Calculated properties

Q: What does PBEsol give for randomly distributed O interstitials in NiAl (Pm-3m) (defect-to-lattice-site ratio 2.8:100) (remark: not fully relaxed)?
A: The root-mean-square displacement of the atoms from their lattice sites is 0.11 Å, the largest principal strain against the perfect crystal at equal volume (in any cell, uncertain by up to 2 points) is 0.9 %, the mean number of Al neighbors of an interstitial is 2.1 and the mean number of Ni neighbors of an interstitial is 2.

Task: estimate the PBEsol result for randomly placed interstitial C atoms in Ir (Fm-3m) (5.8 per 100 lattice sites).
Answer: root-mean-square displacement of the atoms from their lattice sites 0.07 Å, largest principal strain against the perfect crystal at equal volume (in any cell, uncertain by up to 2 points) 0.1 % and mean number of Ir neighbors of an interstitial 6

Task: estimate the PBEsol result for random substitution of titanium by silicon in Ti (P6₃/mmc) (defect-to-lattice-site ratio 12.0:100).
Answer: root-mean-square displacement of the atoms from their lattice sites 0.17 Å and largest principal strain against the perfect crystal at equal volume (in any cell, uncertain by up to 2 points) 1.0 %

Task: estimate the PBEsol result for antisite disorder in Pt2Si (I4/mmm) (long-range order parameter 0.75, where 1 is ordered and 0 random) (remark: even the perfect host changes shape in PBEsol, so it may not keep this structure; the lattice partly rebuilt itself on relaxing; a cell changed shape, which a film might not allow).
Answer: root-mean-square displacement of the atoms from their lattice sites 0.65 Å and largest principal strain against the perfect crystal at equal volume (in any cell, uncertain by up to 2 points) 8.0 %

Task: estimate the PBEsol result for random substitution of osmium by aluminum in OsAl (Pm-3m) (concentration 12% on the osmium sublattice, 6.1 per 100 sites overall).
Answer: root-mean-square displacement of the atoms from their lattice sites 0.11 Å and largest principal strain against the perfect crystal at equal volume (in any cell, uncertain by up to 2 points) 0.6 %

Task: estimate the PBEsol result for randomly distributed O interstitials in MoSi₂ (I4/mmm) (defect-to-lattice-site ratio 3.2:100).
Answer: root-mean-square displacement of the atoms from their lattice sites 0.10 Å, largest principal strain against the perfect crystal at equal volume (in any cell, uncertain by up to 2 points) 0.8 %, mean number of Si neighbors of an interstitial 2.1 and mean number of Mo neighbors of an interstitial 1.9

Q: What does PBEsol give for randomly placed Zr atoms on Al sites in Al3Zr (Pm-3m) (5.8 per 100 lattice sites, or 8% of the Al sites)?
A: The root-mean-square displacement of the atoms from their lattice sites is 0.06 Å and the largest principal strain against the perfect crystal at equal volume (in any cell, uncertain by up to 2 points) is 0.2 %.

Q: What does PBEsol give for random substitution of titanium by silicon in TiN (Fm-3m) (concentration 12% on the titanium sublattice, 5.8 per 100 sites overall)?
A: The root-mean-square displacement of the atoms from their lattice sites is 0.10 Å and the largest principal strain against the perfect crystal at equal volume (in any cell, uncertain by up to 2 points) is 0.3 %.

Q: What does PBEsol give for randomly placed Al vacancies in Al6Re (Cmcm) (6.1 per 100 lattice sites, or 7% of the Al sites) (remark: the perfect host distorts too; many defects may have changed form on relaxing; not fully relaxed)?
A: The root-mean-square displacement of the atoms from their lattice sites is 0.41 Å and the largest principal strain against the perfect crystal at equal volume (in any cell, uncertain by up to 2 points) is 1.2 %.

Q: What does PBEsol give for antisite disorder in Ta2Si (I4/mcm) (long-range order parameter 0.74, where 1 is ordered and 0 random)?
A: The root-mean-square displacement of the atoms from their lattice sites is 0.31 Å and the largest principal strain against the perfect crystal at equal volume (in any cell, uncertain by up to 2 points) is 1.1 %.

Task: estimate the PBEsol result for randomly placed interstitial N atoms in CuAl2 (I4/mcm) (11.9 per 100 lattice sites) (remark: a cell changed shape, which a film might not allow).
Answer: root-mean-square displacement of the atoms from their lattice sites 0.11 Å, largest principal strain against the perfect crystal at equal volume (in any cell, uncertain by up to 2 points) 3.3 % and mean number of Al neighbors of an interstitial 4

Q: What does PBEsol give for site-exchange disorder in Al₃Sc (Pm-3m) (long-range atomic order 0.49, ordered limit 1, random limit 0)?
A: The root-mean-square displacement of the atoms from their lattice sites is 0.12 Å and the largest principal strain against the perfect crystal at equal volume (in any cell, uncertain by up to 2 points) is 0.8 %.

Q: What does PBEsol give for random vacancies on the Ir sublattice of IrSi (Pnma) (concentration 24% on the iridium sublattice, 12.0 per 100 sites overall) (remark: part may come from the host's own distortion; a cell changed shape, which a film might not allow)?
A: The root-mean-square displacement of the atoms from their lattice sites is 0.22 Å and the largest principal strain against the perfect crystal at equal volume (in any cell, uncertain by up to 2 points) is 5.9 %.

Q: What does PBEsol give for random substitution of carbon by nitrogen in TiC (Fm-3m) (concentration 12% on the carbon sublattice, 5.8 per 100 sites overall)?
A: The root-mean-square displacement of the atoms from their lattice sites is 0.01 Å and the largest principal strain against the perfect crystal at equal volume (in any cell, uncertain by up to 2 points) is 0.1 %.

Q: What does PBEsol give for random substitution of nitrogen by oxygen in HfN (Fm-3m) (concentration 6% on the nitrogen sublattice, 2.9 per 100 sites overall)?
A: The root-mean-square displacement of the atoms from their lattice sites is 0.03 Å and the largest principal strain against the perfect crystal at equal volume (in any cell, uncertain by up to 2 points) is 0.3 %.

Task: estimate the PBEsol result for randomly distributed B interstitials in Mo (Im-3m) (defect-to-lattice-site ratio 6.0:100).
Answer: root-mean-square displacement of the atoms from their lattice sites 0.17 Å, largest principal strain against the perfect crystal at equal volume (in any cell, uncertain by up to 2 points) 0.5 % and mean number of Mo neighbors of an interstitial 6

Task: estimate the PBEsol result for randomly distributed N interstitials in Al (Fm-3m) (defect-to-lattice-site ratio 2.9:100).
Answer: root-mean-square displacement of the atoms from their lattice sites 0.05 Å, largest principal strain against the perfect crystal at equal volume (in any cell, uncertain by up to 2 points) 0.4 % and mean number of Al neighbors of an interstitial 4

Q: What does PBEsol give for site-exchange disorder in Ti₃Al (P6₃/mmc) (long-range atomic order 0.00, ordered limit 1, random limit 0)?
A: The root-mean-square displacement of the atoms from their lattice sites is 0.09 Å and the largest principal strain against the perfect crystal at equal volume (in any cell, uncertain by up to 2 points) is 1.1 %.

Q: What does PBEsol give for random vacancies on the Ni sublattice of NiSi₂ (Fm-3m) (concentration 36% on the nickel sublattice, 12.1 per 100 sites overall)?
A: The root-mean-square displacement of the atoms from their lattice sites is 0.13 Å and the largest principal strain against the perfect crystal at equal volume (in any cell, uncertain by up to 2 points) is 0.4 %.

Q: What does PBEsol give for random substitution of rhodium by ruthenium in RhAl (Pm-3m) (concentration 6% on the rhodium sublattice, 2.8 per 100 sites overall)?
A: The root-mean-square displacement of the atoms from their lattice sites is 0.01 Å and the largest principal strain against the perfect crystal at equal volume (in any cell, uncertain by up to 2 points) is 0.1 %.

Task: estimate the PBEsol result for randomly placed interstitial O atoms in VSi2 (P6222) (3.2 per 100 lattice sites) (remark: the interstitials may not be on their most stable site).
Answer: root-mean-square displacement of the atoms from their lattice sites 0.09 Å, largest principal strain against the perfect crystal at equal volume (in any cell, uncertain by up to 2 points) 0.5 %, mean number of Si neighbors of an interstitial 2 and mean number of V neighbors of an interstitial 2

Q: What does PBEsol give for random substitution of nitrogen by hydrogen in TaN (P-6m2) (concentration 12% on the nitrogen sublattice, 5.9 per 100 sites overall)?
A: The root-mean-square displacement of the atoms from their lattice sites is 0.16 Å and the largest principal strain against the perfect crystal at equal volume (in any cell, uncertain by up to 2 points) is 0.3 %.

Task: estimate the PBEsol result for random substitution of silicon by carbon in TiSi₂ (Fddd) (concentration 18% on the silicon sublattice, 11.9 per 100 sites overall) (remark: the lattice partly rebuilt itself on relaxing).
Answer: root-mean-square displacement of the atoms from their lattice sites 0.49 Å and largest principal strain against the perfect crystal at equal volume (in any cell, uncertain by up to 2 points) 1.5 %

Q: What does PBEsol give for randomly distributed H interstitials in W (Im-3m) (defect-to-lattice-site ratio 12.0:100)?
A: The root-mean-square displacement of the atoms from their lattice sites is 0.06 Å, the largest principal strain against the perfect crystal at equal volume (in any cell, uncertain by up to 2 points) is 0.1 % and the mean number of W neighbors of an interstitial is 4.